DFT results

1. HfZrO₄ (Pc), (Al_{Hf}–Hᵢ) defect complex, polar orthorhombic phase, Hf and Zr in alternate (001) planes, charge -1, spin 1/2, about C1 symmetry, nucleus: O with 2 Hf at 2.13 to 2.26 Å and 2 Zr at 2.15 to 2.21 Å, 2.21 Å from the atom with the most spin: hybrid DFT (HSE06) (remark: this charge is never the stable one; the sign means little, as η is near 1) e²qQ/h for ¹⁷O 1.08 MHz, η_Q 0.94
2. clean surface of Al₂O₃ in the amorphous phase, Cl atom (in BCl2; bonded to B) of reacted BCl3 (split into BCl2 (on Al and O) and Cl (on Al)), at a coverage of 0.90/nm²: r2SCAN ΔSCF on r2SCAN+rVV10 geometries (remark: its lab check passed, but had no case like this; one small patch, and a learned potential made the glass; other products may be lower) Cl 2p3/2 BE (vs. E_vac of the adsorbate-free surface, one-point calibration to experiment) 205.20 eV
3. amorphous In-Ga oxide (In:Ga = 1:5), Ga atom (bonded to 4 O; 2.85 Å from the defect) at interstitial H (charge -1; as H on metal; nearest metals Ga at 1.5 Å, Ga at 2.7 Å, Ga at 2.8 Å, Ga at 2.9 Å and Ga at 3.1 Å): HSE06 on r2SCAN geometries (remark: such values missed their lab check; a learned potential made the glass; usually not the lowest form at this charge) quadrupole interaction constant C_Q of the ⁷¹Ga nucleus 23.3 MHz
4. PtAl₂ (Fm3̄m), C1 (fluorite) structure, equal triaxial tension: DFT (r2SCAN) (remark: past the first instability in r2SCAN) lowest vibrational frequency of a small supercell at 12% average linear strain (rigid translations removed, imaginary shown as negative) -1.59 THz